DD-PBE0 on HSE06 geometries gives scandium substituting for indium in bixbyite In2O3 (charge +1, spin 1/2, on the In site with 6 O at a mean 2.19 Å, about C1 symmetry, nucleus: In with 6 O at 2.13 to 2.30 Å, 4.87 Å from the atom with the most spin) a quadrupole coupling eQVzz/h of ¹¹⁵In of -96.9 MHz and a net spin on the atom (in its Voronoi cell) of 0.000 electrons.